First-principles data

1. 4H-SiC (P63mc) with P on 2.08% of the Si sites (1.0×10²¹ cm⁻³), periodic array of neutral dopants, site beside 4 C (quasi-cubic), at the undoped r2SCAN lattice, site symmetry 3m, no spin-orbit coupling: HSE06 on r2SCAN geometries (remark: not checked against measurements; another form is close in energy, and other methods may prefer it) impurity scattering potential for electrons (rms matrix element times cell volume) at q = 1.18 Å⁻¹ and 0.00 eV from the conduction band edge 19 eV Å³
2. methylated amorphous SiO2 (a model of SiOCH), with 2.8 Si-CH3 and 1.4 OH per nm², reaction PhSH → SPh* + H* (by S-H scission, opening one of the surface's Si-O bonds; PhSH = benzenethiol), 1.45 nm² cell, gas at 10 Pa: transition-state theory on HSE06-D3(BJ)//r2SCAN+rVV10 (remark: r2SCAN+rVV10 missed its lab check on sticking probabilities; one patch of a glass that a learned potential made; the saddle may be that of another motion; the slab may have a lower form; with estimated vibrations) log10 of the net turnover frequency in s⁻¹ at 150 °C, neglecting competing reactions -17.5, log10 of the net turnover frequency in s⁻¹ at 250 °C, neglecting competing reactions -14.4, log10 of the net turnover frequency in s⁻¹ at 350 °C, neglecting competing reactions -12.2, log10 of the net turnover frequency in s⁻¹ at 450 °C, neglecting competing reactions -10.7